First-principles data

Within DFT-HSE06, VBa<sub>2</sub>N<sub>3</sub> in #64 is found to have a formation energy of -1.19 eV per atom.

Within DFT-r2SCAN, AlNi<sub>2</sub>Nd<sub>2</sub> in #71 (remark: doubtful: it includes the strain energy of another functional's geometry) is found to have a formation energy of -0.41 eV per atom.

Within optB88-vdW, In<sub>7</sub>Ir<sub>2</sub>Ca in #139 (remark: doubtful: it includes the strain energy of another functional's geometry) is found to have a formation energy of -0.20 eV per atom.

Within SevenNet-l3i5 (machine-learned potential), La4B2N5 in C2/m is found to have a formation energy of -1.39 eV per atom.

Ag<sub>3</sub>CuSb<sub>4</sub> in #8 was studied in RPA@r2SCAN (remark: doubtful: it includes the strain energy of another functional's geometry), where its formation energy equals 0.16 eV per atom.

Within DFT-HSE06, MoTaS<sub>2</sub>Te<sub>2</sub> in #6 (remark: doubtful: it includes the strain energy of another functional's geometry) is found to have a formation energy of -0.69 eV per atom.

Within DFT-HSE06, Sn<sub>3</sub>Ag<sub>2</sub>Au<sub>3</sub> in #193 (remark: doubtful: it includes the strain energy of another functional's geometry) is found to have a formation energy of -0.05 eV per atom.

InAl<sub>7</sub>B<sub>2</sub>N<sub>4</sub>As<sub>6</sub> in #6 was studied in DFT-HSE06 (remark: doubtful: it includes the strain energy of another functional's geometry), where its formation energy equals -0.39 eV per atom.